Relaxed structures from a DFT study of C on S's site next to a vacancy of S in WS2 (P63/mmc); 2H polytype, at the measured lattice

They can include metastable forms, forms that only their symmetry keeps from distorting, and reference structures, such as a clean host or a free molecule. Many lattices were held, and may come from another functional. Learned potentials proposed many of the starting structures, and made any amorphous part.

A supercell with the defect (1 C, 46 S and 24 W atoms), relaxed in r2SCAN:
71
Lattice="-9.459 5.4612 0 -9.459 -5.4612 0 3.153 0 12.323" pbc="T T T"
S -7.88 -4.553 1.513
S -12.608 -1.825 1.519
S -9.456 -1.824 1.518
S -6.303 -1.824 1.517
S -3.145 -1.822 1.517
S -14.185 0.906 1.517
S -11.033 0.906 1.518
S -7.879 0.906 1.517
S -4.725 0.905 1.517
S -1.574 0.901 1.516
S -9.462 3.638 1.513
S -6.301 3.635 1.514
W -9.456 -3.647 3.08
W -6.303 -3.647 3.08
W -14.186 -0.915 3.082
W -11.032 -0.915 3.083
W -7.879 -0.915 3.082
W -4.724 -0.916 3.082
W -1.571 -0.915 3.086
W -12.608 1.816 3.082
W -9.455 1.817 3.081
W -6.302 1.816 3.081
W -3.148 1.815 3.082
W -7.88 4.546 3.073
S -7.88 -4.561 4.644
S -12.61 -1.824 4.647
S -9.456 -1.825 4.646
S -6.303 -1.825 4.646
S -3.15 -1.825 4.648
S -14.187 0.906 4.645
S -11.032 0.907 4.646
S -7.879 0.907 4.646
S -4.726 0.907 4.646
S -1.572 0.907 4.647
S -9.449 3.639 4.646
S -6.308 3.639 4.644
S -9.446 -3.666 7.675
S -6.321 -3.666 7.675
S -14.22 -0.905 7.679
S -11.035 -0.907 7.669
S -7.883 -0.898 7.69
S -4.731 -0.908 7.668
S -1.545 -0.905 7.678
S -12.625 1.816 7.686
S -9.446 1.85 7.676
S -6.32 1.85 7.676
S -3.139 1.815 7.685
W -12.61 -1.809 9.236
W -9.471 -1.822 9.236
W -6.297 -1.823 9.236
W -3.157 -1.808 9.235
W -11.03 0.91 9.237
W -7.884 0.941 9.244
W -4.736 0.909 9.236
W -7.884 -4.536 9.254
W -14.211 0.903 9.251
W -1.557 0.903 9.253
W -9.465 3.641 9.256
W -6.3 3.641 9.256
C -7.882 4.557 9.976
S -9.429 -3.653 10.822
S -6.337 -3.654 10.822
S -14.215 -0.927 10.819
S -11.036 -0.907 10.809
S -7.883 -0.901 10.792
S -4.73 -0.907 10.809
S -1.55 -0.928 10.819
S -12.615 1.822 10.793
S -3.151 1.821 10.793
S -9.46 1.858 10.819
S -6.304 1.857 10.817

A supercell with the defect (1 C, 46 S and 24 W atoms), relaxed in HSE06:
71
Lattice="-9.459 5.4612 0 -9.459 -5.4612 0 3.153 0 12.323" pbc="T T T"
S -7.88 -4.554 1.526
S -12.608 -1.825 1.531
S -9.456 -1.824 1.531
S -6.303 -1.825 1.53
S -3.145 -1.823 1.53
S -14.185 0.906 1.53
S -11.032 0.906 1.53
S -7.879 0.906 1.53
S -4.725 0.905 1.53
S -1.573 0.901 1.529
S -9.461 3.637 1.527
S -6.301 3.635 1.527
W -9.455 -3.647 3.081
W -6.303 -3.647 3.081
W -14.185 -0.915 3.082
W -11.031 -0.915 3.083
W -7.878 -0.915 3.083
W -4.724 -0.916 3.082
W -1.571 -0.916 3.087
W -12.608 1.816 3.082
W -9.454 1.817 3.082
W -6.301 1.816 3.081
W -3.147 1.814 3.083
W -7.879 4.545 3.075
S -7.879 -4.56 4.633
S -12.609 -1.825 4.635
S -9.455 -1.825 4.635
S -6.303 -1.826 4.634
S -3.15 -1.826 4.636
S -14.186 0.906 4.633
S -11.032 0.907 4.634
S -7.878 0.907 4.634
S -4.726 0.906 4.634
S -1.571 0.907 4.636
S -9.45 3.638 4.635
S -6.306 3.639 4.633
S -9.448 -3.662 7.687
S -6.319 -3.662 7.686
S -14.216 -0.905 7.69
S -11.036 -0.906 7.682
S -7.884 -0.895 7.703
S -4.731 -0.907 7.681
S -1.55 -0.905 7.69
S -12.627 1.815 7.7
S -9.449 1.846 7.687
S -6.318 1.846 7.688
S -3.138 1.814 7.699
W -12.61 -1.81 9.236
W -9.471 -1.82 9.237
W -6.298 -1.821 9.237
W -3.158 -1.809 9.236
W -11.032 0.909 9.238
W -7.885 0.943 9.246
W -4.735 0.909 9.237
W -7.884 -4.536 9.251
W -14.213 0.903 9.252
W -1.556 0.902 9.253
W -9.465 3.642 9.252
W -6.302 3.642 9.253
C -7.883 4.557 9.966
S -9.427 -3.651 10.809
S -6.34 -3.651 10.809
S -14.215 -0.931 10.806
S -11.037 -0.907 10.798
S -7.883 -0.899 10.781
S -4.73 -0.907 10.798
S -1.551 -0.931 10.807
S -12.617 1.821 10.782
S -3.15 1.821 10.782
S -9.464 1.859 10.806
S -6.302 1.858 10.805

A supercell with the defect (1 C, 46 S and 24 W atoms), relaxed in PBEsol:
71
Lattice="-9.459 5.4612 0 -9.459 -5.4612 0 3.153 0 12.323" pbc="T T T"
S -7.88 -4.556 1.512
S -12.606 -1.828 1.518
S -9.455 -1.826 1.517
S -6.301 -1.826 1.517
S -3.146 -1.826 1.519
S -14.183 0.904 1.516
S -11.032 0.904 1.517
S -7.878 0.903 1.516
S -4.723 0.902 1.516
S -1.573 0.9 1.518
S -9.46 3.634 1.514
S -6.299 3.633 1.512
W -9.454 -3.649 3.081
W -6.302 -3.649 3.079
W -14.184 -0.918 3.081
W -11.03 -0.918 3.083
W -7.877 -0.917 3.082
W -4.723 -0.919 3.083
W -1.57 -0.918 3.087
W -12.607 1.813 3.083
W -9.453 1.814 3.081
W -6.3 1.813 3.08
W -3.146 1.812 3.083
W -7.878 4.543 3.073
S -7.878 -4.562 4.643
S -12.609 -1.826 4.648
S -9.454 -1.828 4.647
S -6.302 -1.829 4.646
S -14.186 0.903 4.646
S -11.03 0.904 4.648
S -7.877 0.905 4.646
S -4.725 0.904 4.647
S -1.57 0.904 4.649
S -9.449 3.636 4.646
S -6.305 3.636 4.642
S -3.149 -1.828 4.65
S -9.451 -3.659 7.676
S -6.319 -3.659 7.675
S -14.216 -0.901 7.679
S -11.037 -0.904 7.668
S -7.885 -0.895 7.69
S -4.733 -0.905 7.667
S -1.552 -0.901 7.679
S -12.627 1.818 7.686
S -9.45 1.847 7.677
S -6.32 1.847 7.678
S -3.14 1.817 7.685
W -12.611 -1.806 9.235
W -9.473 -1.818 9.236
W -6.298 -1.819 9.236
W -3.16 -1.805 9.235
W -11.032 0.912 9.237
W -7.886 0.942 9.245
W -4.737 0.911 9.236
W -7.885 -4.536 9.251
W -14.211 0.907 9.253
W -1.56 0.906 9.254
W -9.464 3.646 9.253
W -6.305 3.646 9.253
C -7.883 4.56 9.997
S -9.431 -3.648 10.82
S -6.338 -3.649 10.82
S -14.214 -0.926 10.817
S -11.038 -0.905 10.811
S -7.884 -0.901 10.793
S -4.731 -0.905 10.81
S -1.554 -0.927 10.817
S -12.614 1.826 10.795
S -3.155 1.825 10.794
S -9.464 1.859 10.817
S -6.304 1.858 10.815

A supercell with the defect (1 C, 46 S and 24 W atoms), relaxed in RPBE:
71
Lattice="-9.459 5.4612 0 -9.459 -5.4612 0 3.153 0 12.323" pbc="T T T"
S -7.879 -4.557 1.496
S -12.608 -1.828 1.501
S -9.455 -1.827 1.501
S -6.302 -1.828 1.5
S -3.144 -1.825 1.498
S -14.185 0.903 1.5
S -11.031 0.903 1.5
S -7.878 0.903 1.5
S -4.725 0.902 1.499
S -1.572 0.897 1.497
S -9.461 3.635 1.495
S -6.301 3.632 1.497
W -9.454 -3.651 3.08
W -6.303 -3.651 3.081
W -14.185 -0.919 3.082
W -11.031 -0.918 3.082
W -7.878 -0.918 3.082
W -4.723 -0.92 3.081
W -1.57 -0.919 3.085
W -12.607 1.813 3.08
W -9.454 1.815 3.081
W -6.301 1.813 3.081
W -3.147 1.811 3.081
W -7.879 4.542 3.074
S -7.879 -4.565 4.663
S -12.609 -1.828 4.663
S -9.455 -1.829 4.662
S -6.302 -1.828 4.662
S -3.149 -1.828 4.664
S -14.186 0.903 4.661
S -11.031 0.904 4.662
S -7.878 0.904 4.662
S -4.725 0.903 4.662
S -1.571 0.903 4.663
S -9.449 3.636 4.664
S -6.307 3.636 4.663
S -4.732 -0.905 7.65
S -9.445 -3.667 7.658
S -6.323 -3.667 7.657
S -14.226 -0.901 7.661
S -11.036 -0.903 7.65
S -7.884 -0.896 7.671
S -1.542 -0.901 7.661
S -12.625 1.819 7.667
S -3.141 1.819 7.666
S -9.444 1.856 7.659
S -6.324 1.856 7.659
W -12.613 -1.805 9.233
W -9.471 -1.82 9.234
W -6.298 -1.821 9.234
W -3.156 -1.804 9.233
W -11.03 0.915 9.235
W -7.885 0.943 9.243
W -4.738 0.914 9.234
W -7.885 -4.54 9.257
W -14.21 0.907 9.25
W -1.559 0.907 9.252
W -9.459 3.649 9.258
W -6.309 3.649 9.259
C -7.883 4.561 10.03
S -9.432 -3.65 10.837
S -6.336 -3.651 10.837
S -14.215 -0.923 10.834
S -11.037 -0.904 10.823
S -7.883 -0.901 10.806
S -4.73 -0.904 10.822
S -1.551 -0.923 10.834
S -12.613 1.827 10.808
S -3.155 1.826 10.808
S -9.46 1.86 10.833
S -6.306 1.859 10.832
